Crystal & Symmetry & Method & Remark & Formation energy per atom [eV per atom] \\
\hline
HfTaSeTe$_3$ & #6 & r2SCAN & doubtful: it includes the strain energy of another functional's geometry & -0.79 \\